First-principles data

| Compound | Symmetry | System | Theory | Remark | Result | lab value |
|---|---|---|---|---|---|---|
| LiMg3Ga3 | Cmcm | - | r2SCAN | - | bulk elastic modulus 48 GPa | - |
| ErFe4B | P6/mmm | - | r2SCAN | - | bulk elastic modulus 157 GPa | - |
| ZnIn2Se4 | P-3m1 | - | HSE06+D3 | - | ΔHf -0.64 eV/atom | - |
| Ti2Si (001) | I4/mcm | - | r2SCAN | - | γ_surf 2.41 J/m2 | - |
| Cs2Rb2O (111) | Pbam | - | r2SCAN+rVV10 | - | vacuum work function 1.90 eV | - |
| zircon-type ScAsO4 | - | - | HSE06 | - | net magnetic moment μ 0.00 μB/atom | - |
| WGe2 | Pnma | - | r2SCAN | - | D_calc 11.58 g/cm^3; energy relative to the most stable decomposition products 69 meV per atom; cohesion energy 5.17 eV/atom; density of states at the Fermi energy 0.11 per eV per atom | WGe2 (MoSi2 type, I4/mmm): density 12.1 g/cm³ (X-ray density, Ge-rich limit of homogeneity range, X-ray powder diffraction) |
| ScZr3N | Pm-3m | wavelength: 633, thickness: 10 | PBEsol | - | b* value -7; chroma in the L*a*b* color space 8; total solar absorptance of a smooth, flat surface 42 %; visible light transmission (VLT) at 10 nm film thickness 28 %; bandwidth of hyperbolic dispersion 0.00 eV; reflectance contrast between polarisations at 633 nm 0 points | - |
| SrMg2F6 | P-31m | - | r2SCAN | - | bulk elastic modulus 74 GPa | - |
| Ti2AlC MAX phase | P63/mmc | - | phonons alone in r2SCAN, at 300 K | - | r2SCAN electron mean free path at room temperature, including any spin-orbit correction 15.7 nm; resistivity due to phonon scattering at room temperature, calculated with the r2SCAN functional and any correction for spin-orbit interaction 11.14 uOhm cm | - |
| GeTeSe | P21/c | - | r2SCAN+D4 | - | D_calc 4.88 g/cm^3; energy relative to the most stable decomposition products 26 meV per atom | GeTeSe (α): density 5.6 g/cm³ |
| Sc9Cd3O2 | P-3m1 | - | r2SCAN | the magnetic order is undecided | net magnetic moment μ 0.13 μB/atom | - |
| Cu2Cd3(AsO4)4 | P1 | - | r2SCAN+U | - | D_calc 4.86 g/cm^3; energy relative to the most stable decomposition products 99 meV per atom | - |
| LiNiAsO4 | Imma | (001) surface | r2SCAN+U | - | γ_surf 1.02 J/m2 | - |
| Ag2BeSnS4 | I-42m | - | r2SCAN+rVV10 | - | ΔHf -0.51 eV/atom | - |
| Pd7Au | Fm-3m | - | r2SCAN | - | bulk elastic modulus 179 GPa | - |
| CaMg2UN4 | I4/mmm | - | r2SCAN | - | D_calc 6.32 g/cm^3; energy relative to the most stable decomposition products 52 meV per atom; cohesion energy 5.09 eV/atom | - |
| CaGeTe2 | Pm | - | derived from AMSET without the carriers' screening of phonons (r2SCAN's bands fitted to HSE06's, with spin-orbit coupling), and from the phonons' Boltzmann equation (r2SCAN) | - | peak n-type ZT at room temperature with the calculated lattice thermal conductivity 0.0565 | - |
| Ni2Se3 | P-31c | - | r2SCAN | - | D_calc 6.69 g/cm^3; energy relative to the most stable decomposition products 34 meV per atom; cohesion energy 3.70 eV/atom; density of states at the Fermi energy 0.43 per eV per atom | - |
| MgV2O5 | Cmcm | - | HSE06 | without scattering by spins | BTE-calculated a-axis lattice thermal conductivity κL at room temperature at the HSE06 level 8.58 W m⁻¹ K⁻¹; bb component of the lattice thermal conductivity tensor at room temperature (BTE with HSE06 force constants) 5.19 W m⁻¹ K⁻¹; c-axis κl at room temperature obtained by solving the BTE at the HSE06 level 6.44 W m⁻¹ K⁻¹; average isotopically pure lattice thermal conductivity at room temperature (BTE, HSE06) 6.76 W m⁻¹ K⁻¹; largest principal value of the lattice thermal conductivity tensor at room temperature (HSE06, phonon BTE) 8.58 W m⁻¹ K⁻¹ | - |
| GdI2Br | C2/m | - | r2SCAN | - | shear elastic modulus 3 GPa; E 9 GPa | - |
| MnTi2O2(PO4)2 | P21/c | - | r2SCAN+U | - | ΔHf -2.82 eV/atom | - |
| AgGaTeSe | Cc | - | r2SCAN+rVV10 | - | r2SCAN-BTE κl ∥ a at room temperature 0.95 W m⁻¹ K⁻¹; b-axis lattice thermal conductivity at room temperature from the Boltzmann transport equation with r2SCAN 0.87 W m⁻¹ K⁻¹; κL along c at room temperature (r2SCAN-BTE) 0.95 W m⁻¹ K⁻¹; phonon mean free path at 50% cumulative lattice thermal conductivity at room temperature (BTE, r2SCAN) 12.7 nm; isotopically pure average lattice thermal conductivity at room temperature (r2SCAN, BTE) 0.93 W m⁻¹ K⁻¹; four-phonon contribution to the total scattering rate of heat-carrying phonons at room temperature (BTE, r2SCAN) 25.7 % | - |
| grattarolaite (Fe3O3(PO4)) | - | - | r2SCAN+U | - | shear elastic modulus 54 GPa; E 145 GPa | - |